Computed values

PBEsol predicts that MoRu₃Cu₂ [#187] has a mean density of states in a window of roughly ±0.4 eV centred on E_F of 1.084 states/eV per atom.
PBEsol predicts that a neutral vacant S site (Va_{S}) in a sheet of NbS₂ (36-atom cell) has a mean density of states in a window of roughly ±0.4 eV centred on E_F of 0.543 states/eV per atom.
r2SCAN gives a neutral Al vacancy (next to 11 Al and 1 Ni) in NiAl7 [P-1] (32-atom cell) a mean density of states in a window of roughly ±0.4 eV centred on E_F of 0.411 states/eV per atom.
WC gives a Cu substitutional on Co (Cu_{Co}) in CoAl₇ [#187] (1 in 4) a mean density of states in a window of roughly ±0.4 eV centred on E_F of 0.451 states/eV per atom, a total spin moment per cell of 0.004 μB and a largest single-site spin moment (m_max) of 0.002 μB.
RPBE gives an Al substitutional on Si (Al_{Si}) (site 2 of 2) in Pd₂Si [#157] (1 in 9) a mean density of states in a window of roughly ±0.4 eV centred on E_F of 0.253 states/eV per atom.
r2SCAN gives a neutral vacant Li site (Va_{Li}) (next to 4 Ge and 4 Li) in Li₂AuGe [#216] (32-atom cell) a mean density of states in a window of roughly ±0.4 eV centred on E_F of 0.257 states/eV per atom.
LDA predicts that Pb substituting for As in NaSn2As2 [R-3m] (1 in 14) has a mean density of states in a window of roughly ±0.4 eV centred on E_F of 0.275 states/eV per atom.
r2SCAN gives substitutional Hf (Hf_{Sc}) in fcc Sc (1 in 27) a mean density of states in a window of roughly ±0.4 eV centred on E_F of 1.722 states/eV per atom.
r²SCAN+rVV10 predicts that P [#64] has a mean density of states in a window of roughly ±0.4 eV centred on E_F of 0.052 states/eV per atom.
PBEsol predicts that a neutral vacant Cu site (Va_{Cu}) in ordered CuMnAs₀.₅Sb₀.₅ [#99] (24-atom cell) has a mean density of states in a window of roughly ±0.4 eV centred on E_F of 0.437 states/eV per atom, a spin polarisation near the Fermi level of -1.65 %, a total spin moment per cell of 1.059 μB and a largest single-site spin moment (m_max) of 3.456 μB.
LDA gives ordered Ta₀.₈Nb₀.₂C [#166] a mean density of states in a window of roughly ±0.4 eV centred on E_F of 0.338 states/eV per atom.
r2SCAN gives an As substitutional on Se (As_{Se}) in cubic PdSe₂ (1 in 16) a mean density of states in a window of roughly ±0.4 eV centred on E_F of 0.535 states/eV per atom.
optB88-vdW gives a Zr substitutional on Sn (Zr_{Sn}) in SnPtSe₄ [#164] (1 in 4) a mean density of states in a window of roughly ±0.4 eV centred on E_F of 0.258 states/eV per atom.
AM05 gives a neutral Nb vacancy in TiNbCN [P4/mmm] (32-atom cell) a mean density of states in a window of roughly ±0.4 eV centred on E_F of 0.370 states/eV per atom.
LDA predicts that a Cl substitutional on S (Cl_{S}) in MoVS₂Te₂ [#187] (25% Cl) has a mean density of states in a window of roughly ±0.4 eV centred on E_F of 0.679 states/eV per atom, a spin polarisation near the Fermi level of -10.55 %, a total spin moment per cell of 2.12 μB and a largest single-site spin moment (m_max) of 0.885 μB.
PBEsol gives Si substituting for Sb in CuPt-ordered In2AsSb [R3m] (1 in 7) a mean density of states in a window of roughly ±0.4 eV centred on E_F of 0.142 states/eV per atom.
PBE predicts that MnFe2Co [P4mm] has a mean density of states in a window of roughly ±0.4 eV centred on E_F of 0.915 states/eV per atom, a spin polarisation near the Fermi level of 35.44 % and a largest single-site spin moment (m_max) of 2.564 μB.
optB88-vdW gives an As substitutional on P (As_{P}) (next to 2 Mo and 4 Ta) in ordered TaW₀.₅Mo₀.₅P₂ [#8] (25% As) a mean density of states in a window of roughly ±0.4 eV centred on E_F of 0.428 states/eV per atom.
r2SCAN gives Pt₂Si₃ [#194] a mean density of states in a window of roughly ±0.4 eV centred on E_F of 0.247 states/eV per atom.
vdW-DF gives half-Heusler MgPtSb [F-43m] a mean density of states in a window of roughly ±0.4 eV centred on E_F of 0.399 states/eV per atom.
PBE gives a Nb substitutional on W (Nb_{W}) in IrWO₅ [#38] (1 in 4) a mean density of states in a window of roughly ±0.4 eV centred on E_F of 0.262 states/eV per atom.
PBEsol predicts that a neutral Al antisite on the Pt site (Al_{Pt}) in fluorite-type PtAl₂ (48-atom cell) has a mean density of states in a window of roughly ±0.4 eV centred on E_F of 0.368 states/eV per atom.
PBEsol gives a neutral native Co interstitial (Coᵢ) in CoNiSi₄ [#59] (24-atom cell) a mean density of states in a window of roughly ±0.4 eV centred on E_F of 0.231 states/eV per atom.
r2SCAN predicts that WSiC₂ [#186] has a mean density of states in a window of roughly ±0.4 eV centred on E_F of 0.415 states/eV per atom.